DFT results

the boron interstitial (B_i) in the vicinity of the Si(001)–SiO2 interface (structural model 2) (0.6 Å into the Si from interface 1, bonded to 2 O + 1 Si at charge +1, bonded to 2 O + 1 Si at charge -1) was studied in TASK (remark: one site in one model; one charge is only metastable; includes a wider rearrangement of the stack; not converged with the cell's size; the same calculation in HSE06 missed its lab check), where its Fermi energy relative to the Si VBM at which charge states 0 and -1 are equally stable equals 1.02 eV.